Simulation summary

tungsten (W) [Im-3m, #229], Sc substituting for W at a ⟨100⟩ edge dislocation, Burgers vector b = ⟨100⟩, ξ = ⟨011⟩, glide on (011), linear defect density of 1 per 8.9 Å; r²SCAN on PBEsol geometries (remark: this method missed its lab check); dislocation binding energy Eb (Eb > 0 means attraction): 1.49 eV
gallium arsenide (GaAs) [F-43m, #216], vacancy on the Ga sublattice at the As core of the Lomer edge dislocation, Burgers vector 1/2⟨110⟩, line along ⟨110⟩, glide plane (001), core structure: 5/7 ring, one defect per 16.0 Å of line; r2SCAN meta-GGA (remark: this method missed its lab check in Si; includes the potential of a charged line, which depends on the cell; the crystal between the cell's cores is strongly sheared); dislocation binding energy for a Fermi level 0.24 eV above the valence band maximum, positive if attractive: 1.91 eV; dislocation binding energy for a Fermi level 0.37 eV above the valence band maximum, positive if attractive: 1.84 eV
carbon (C) [Fd-3m, #227], interstitial hydrogen atom at a pure-edge Lomer dislocation, Burgers vector 1/2⟨110⟩, line along ⟨110⟩, glide plane (001), core structure: 5/7 ring, one defect per 10.1 Å of line; HSE06 on r²SCAN geometries (remark: the same calculation in r2SCAN missed its lab check in Si; the crystal between the cell's cores is strongly sheared); defect–dislocation interaction energy at defect charge q = 0, with attraction counted as positive: 4.04 eV; defect–dislocation interaction energy at defect charge q = +1, with attraction counted as positive: 3.14 eV; defect–dislocation interaction energy at defect charge q = -1, with attraction counted as positive: 4.96 eV
germanium (Ge) [Fd-3m, #227], interstitial Na at the perfect screw dislocation, Burgers vector 1/2⟨110⟩, line along ⟨110⟩, core structure: glide set, reconstructed with a double period, one defect per 16.1 Å of line; dielectric-dependent r²SCAN hybrid on r²SCAN geometries (remark: the same calculation in r2SCAN missed its lab check in Si; the clean core has a lower form, which was corrected for; an electronic state is unsure); defect–dislocation interaction energy at defect charge q = +1, with attraction counted as positive: 1.10 eV
silicon (Si) [Fd-3m, #227], W substituting for Si at the 30° Shockley partial, Burgers vector 1/6⟨112⟩, line along ⟨110⟩, glide plane (111), core structure: glide set, with its core atoms paired along the line, one defect per 15.4 Å of line; HSE06 on r²SCAN geometries (remark: the same calculation in r2SCAN missed its lab check); defect–dislocation interaction energy at defect charge q = 0, with attraction counted as positive: 0.51 eV; defect–dislocation interaction energy at defect charge q = -1, with attraction counted as positive: 0.78 eV
silicon carbide (SiC) [P6_3mc, #186], Na in an interstitial site at the Si core of the sessile vacancy-type Frank partial, 4H polytype, b = 1/4[0001], line direction ⟨11-20⟩, fault plane (0001), lowest-energy core found, one defect every 12.3 Å along the line; HSE06 on r²SCAN geometries (remark: the same calculation in r2SCAN missed its lab check in Si); dislocation binding energy for a Fermi level 0.59 eV above the valence band maximum, positive if attractive: 4.32 eV; dislocation binding energy for a Fermi level 2.27 eV above the valence band maximum, positive if attractive: 4.17 eV
InP [F-43m], Fe on In's site at the In core of the 30° Shockley partial, Burgers vector 1/6⟨112⟩, line along ⟨110⟩, glide plane (111), core structure: glide set, with its core atoms paired along the line, one defect per 16.7 Å of line; dielectric-dependent r²SCAN hybrid on r²SCAN geometries (remark: the same calculation in r2SCAN missed its lab check in Si; includes the potential of a charged line, which depends on the cell); defect–dislocation binding energy (>0 attractive), Fermi level 65% up the band gap, core charge +1, bulk charge -1: 0.54 eV
tantalum (Ta) [Im-3m, #229], substitutional Pd on the Ta site at the 1/2⟨111⟩ screw dislocation, 1/2⟨111⟩ dislocation, line along ⟨111⟩, one defect every 8.5 Å along the dislocation; RPBE on PBEsol geometries (remark: the same calculation in r2SCAN missed its lab check; only the best place tried, as it's hardly bound or is repelled); dislocation binding energy Eb (Eb > 0 means attraction): -0.04 eV
ZnTe [F-43m], interstitial Na at the Te core of the 30° Shockley partial, Burgers vector 1/6⟨112⟩, line along ⟨110⟩, glide plane (111), lowest core structure found, one defect per 17.3 Å of line; dielectric-dependent r²SCAN hybrid on r²SCAN geometries (remark: the same calculation in r2SCAN missed its lab check in Si; includes the potential of a charged line, which depends on the cell); defect–dislocation interaction energy at defect charge q = +1, with attraction counted as positive: 0.97 eV
platinum (Pt) [Fm-3m, #225], C_i at the 1/2⟨110⟩ 60° dislocation, dislocation with b = 1/2⟨110⟩ lying along ⟨110⟩ in the (111) slip plane, defect–image distance 8.3 Å along the line; RPBE on PBEsol geometries (remark: the same calculation in r2SCAN missed its lab check in other metals); dislocation binding energy Eb (Eb > 0 means attraction): 0.95 eV
aluminum antimonide (AlSb) [F-43m, #216], O_Sb at the Al core of the 30° Shockley partial dislocation, Burgers vector 1/6⟨112⟩, line along ⟨110⟩, glide plane (111), core structure: glide set, with its core atoms paired along the line, one defect per 17.5 Å of line; r2SCAN meta-GGA (remark: this method missed its lab check in Si; includes the potential of a charged line, which depends on the cell); defect–dislocation binding energy at midgap EF, q = +1 at the core and q = -1 in the bulk, positive for attraction: 0.83 eV; defect–dislocation interaction energy at defect charge q = +1, with attraction counted as positive: 1.28 eV; defect–dislocation interaction energy at defect charge q = -1, with attraction counted as positive: 0.92 eV
GaP [F-43m], Si on Ga's site at the Ga core of the perfect 60° dislocation, Burgers vector 1/2⟨110⟩, line along ⟨110⟩, glide plane (111), core structure: glide set, with a 5/7 ring and a single period, one defect per 15.4 Å of line; HSE06 on r²SCAN geometries (remark: the same calculation in r2SCAN missed its lab check in Si; includes the potential of a charged line, which depends on the cell); defect–dislocation binding energy at midgap EF, q = -1 at the core and q = +1 in the bulk, positive for attraction: 0.67 eV; defect–dislocation interaction energy at defect charge q = +1, with attraction counted as positive: 0.41 eV
gallium nitride (GaN) [P6_3mc, #186], copper on the gallium sublattice at a threading screw dislocation with b = [0001], [0001] Burgers vector, [0001] line, energetically preferred core among those found, defect–defect distance along the line 10.4 Å; HSE06 on r²SCAN geometries (remark: the same calculation in r2SCAN missed its lab check in Si); dislocation binding energy for a Fermi level 1.36 eV above the valence band maximum, positive if attractive: 3.84 eV; dislocation binding energy for a Fermi level 3.07 eV above the valence band maximum, positive if attractive: 2.18 eV
zinc selenide (ZnSe) [F-43m, #216], vacant Se site at the Se-core 30° Shockley partial dislocation, dislocation with b = 1/6⟨112⟩ and u = ⟨110⟩ on the (111) slip plane, lowest-energy core found, one defect per 16.0 Å of dislocation; r2SCAN meta-GGA (remark: this method missed its lab check in Si; includes the potential of a charged line, which depends on the cell); dislocation binding energy for a Fermi level 0.59 eV above the valence band maximum, positive if attractive: 2.21 eV; dislocation binding energy for a Fermi level 1.77 eV above the valence band maximum, positive if attractive: 1.36 eV
AlN [P63mc], Sn on Al's site at the threading mixed (a+c) dislocation, Burgers vector 1/3⟨11-23⟩, line along [0001], glide plane (1-100), lowest core structure found, one defect per 10.0 Å of line; HSE06 on r²SCAN geometries (remark: the same calculation in r2SCAN missed its lab check in Si; may not be converged with the cell's size); defect–dislocation binding energy at midgap EF, q = -1 at the core and q = +1 in the bulk, positive for attraction: 1.20 eV; defect–dislocation interaction energy at defect charge q = +1, with attraction counted as positive: 1.02 eV; defect–dislocation interaction energy at defect charge q = -1, with attraction counted as positive: 4.61 eV
GaSb [F-43m], S on Sb's site at the Sb core of the 90° Shockley partial, Burgers vector 1/6⟨112⟩, line along ⟨110⟩, glide plane (111), core structure: glide set, with the double-period reconstruction, one defect per 17.3 Å of line; HSE06 on r²SCAN geometries (remark: the same calculation in r2SCAN missed its lab check in Si; includes the potential of a charged line, which depends on the cell; an electronic state is unsure); defect–dislocation binding energy at midgap EF, q = -1 at the core and q = +1 in the bulk, positive for attraction: 1.01 eV
niobium (Nb) [Im-3m, #229], He on an interstitial site at the 90° (edge) 1/2⟨111⟩ dislocation, dislocation with b = 1/2⟨111⟩ lying along ⟨112⟩ in the (110) slip plane, defect–image distance 8.0 Å along the line; r²SCAN on PBEsol geometries (remark: this method missed its lab check in other metals); dislocation binding energy Eb (Eb > 0 means attraction): 0.50 eV